DFT results

When the point defect Si_Al in sapphire (Al2O3) (0 charge state, S = 1/2, symmetry close to C3) is calculated with PBEsol on HSE06 geometries (remark: this charge is never the stable one), the total aluminum spin population is 0.06 electrons, the total oxygen spin population is 0.48 electrons and the total silicon spin population is 0.46 electrons.